First-principles data

the lanthanum platinum zinc silicide LaPt2ZnSi [P4/nmm, No. 129] was studied in PET-MAD-S 1.6 (machine-learned potential), where its volume per atom equals 18.7 Å3/atom.